Simulation summary

1. β-Si3N4(0001) with 6.0 NH2 and 6.0 NH per nm², reaction N-H* + VCl4 → N-VCl3* + HCl (first ligand exchange), 1.50 nm² cell: transition-state theory on rev-vdW-DF2//r2SCAN+rVV10 (remark: r2SCAN+rVV10 missed its lab check on barriers; a lower path may exist) log10 of the rate coefficient in s⁻¹ for crossing the barrier out of the adsorbed state at 300 °C 6.2, log10 of the rate coefficient in s⁻¹ for crossing the barrier out of the adsorbed state at 400 °C 7.2
2. α-cristobalite SiO2(101) slab with 4.9 single Si–OH groups per square nanometer of surface, reaction O-H* + SiMe4 → O-SiMe3* + CH4 (first ligand exchange), 1.63 nm² surface cell: transition-state theory on HSE06-D3(BJ)//r2SCAN+rVV10 with a CCSD(T) cluster correction (remark: r2SCAN+rVV10 missed its lab check on barriers) common logarithm of the rate coefficient in s⁻¹ for reaction from the adsorbed state at T = 300 °C -6.2, common logarithm of the rate coefficient in s⁻¹ for reaction from the adsorbed state at T = 400 °C -3.7
3. Si(100)-(2×1):H with one H on each dimer atom, etch step (*Ge)(*Si)(*SiH)SiF + HF(g) + H2O(g) → (*Ge)(*Si)SiF2 + *SiH2 + H2O(g) (HF breaking the Si-Si dimer bond, with H2O as the proton's relay; Ge in place of one of the site's Si neighbours), surface unit cell of 1.18 nm²: transition-state theory on r2SCAN+rVV10 (remark: this method missed its lab check on barriers) log10 of the unimolecular rate constant in s⁻¹ at 25 °C, adsorbed state to transition state -5.3, log10 of the unimolecular rate constant in s⁻¹ at 600 °C, adsorbed state to transition state 6.1
4. H-covered Ge(001)-2×1, strained by −1.5% in its plane, reaction H* + H* → H2(g) (recombinative desorption) at neighbouring atoms of two dimers in one row (Ge-H and Ge-H), 2.48 nm² cell: transition-state theory on RPBE//r2SCAN+rVV10 (remark: r2SCAN+rVV10 missed its lab check on barriers) log10(k/s⁻¹) at 300 °C 2.8, log10(k/s⁻¹) at 400 °C 4.5, log10(k/s⁻¹) at 500 °C 5.8
5. otherwise uncovered Si0.5Ge0.5(001)-2×1, commensurate with the silicon lattice at −2.0% strain, reaction SiH2* → SiH* + H* (decomposition of an adsorbed fragment; the group's H moves to a surface Si atom that is two bonds from its site) bridging the two atoms of one dimer (Si and Si), surface cell area 2.36 nm²: transition-state theory on RPBE//r2SCAN+rVV10 (remark: r2SCAN+rVV10 missed its lab check on barriers; one random arrangement of the alloy; the path was followed in a higher electronic state) log10(k/s⁻¹) at 400 °C 5.9, log10(k/s⁻¹) at 600 °C 7.5, log10(k/s⁻¹) at 800 °C 8.5